Computed values

Within PET-OMAD-S (machine-learned potential), Y2PtCd (Fm-3m) is found to have a longitudinal wave velocity of the polycrystalline aggregate of 3.856 km s⁻¹, a speed of sound (shear waves, polycrystal) of 1.932 km s⁻¹ and a θD^el of 229.5 K.
Rh3AgGa2 (P4/mmm) was studied in r2SCAN, where its a-axis lattice constant equals 2.987 Å, its lattice constant c equals 9.575 Å, its theoretical density equals 10.81 g/cc, its average nearest-neighbour interatomic distance equals 2.582 Å and its mean bond length at the Ag site for 8-fold coordination equals 2.827 Å.
Within MACE-MPA-0+D3(BJ) (machine-learned potential), SnCl3Br (Pmn21) (remark: without LO-TO splitting) is found to have an ω_max(Γ) of 364 cm^-1.
Within AM05, ordered NaBeAs0.5P0.5 (Imma) is found to have a one-third of the trace of the high-frequency dielectric tensor of 7.947 and a n_avg (long-wavelength limit, mean over directions) of 2.819.
V6IrNi (Pm-3) was studied in LDA, where its formation energy per atom equals -0.33 eV atom⁻¹.
ordered Au2AgZn0.5Cd0.5 (I4/mmm) (+2% axial strain in the [110] direction) was studied in PET-MAD-S 1.6 (machine-learned potential) (remark: without LO-TO splitting), where its ω_max(Γ) equals 157 cm^-1.
zinc silicon nitride (P3m1) was studied in PBEsol, where its bulk modulus K equals 185 GPa.
Within LAK, Si2GeAl (Cm) (constrained to the Si2GeSn lattice) is found to have a D(E) averaged from about 0.2 eV below to about 0.2 eV above EF of 0.317 states/eV per atom and a mean Fermi speed of 8.028 10⁵ m/s.
Within HSE06, ordered GeSe0.5S0.5 (Pmc21) (remark: doubtful: it includes the strain energy of another functional's geometry) is found to have a mixing energy relative to GeSe and GeS in the Pnma structure of 6.333 meV atom⁻¹.
Within PBEsol, MgPb2SSe2 (Cmc21) is found to have a formation energy per atom of -0.75 eV atom⁻¹.
Within PBEsol, InGaSSe2 (Cc) (-1.5% (010) biaxial strain) (remark: doubtful) is found to have a one-third of the trace of the high-frequency dielectric tensor of 7.818 and a n_avg (long-wavelength limit, mean over directions) of 2.796.
CdSb2 (Pna21) was studied in PBEsol (remark: doubtful), where its static relative permittivity equals 15.9.